First-principles data

gaseous MgH(OEt)⁻, doublet, anion of: ethoxohydridomagnesium; ωB97X-D3(BJ); Mg-H distance (center to ligand): 1.778 Å; Mg-O distance: 1.870 Å; H-Mg-O angle: 121 degrees
gaseous MgH(NEtMe)⁺, doublet, cation of: (ethylmethylamido)hydridomagnesium; ωB97X-D3(BJ); Mg-H distance (center to ligand): 1.663 Å; Mg-N distance: 2.070 Å; H-Mg-N angle: 172 degrees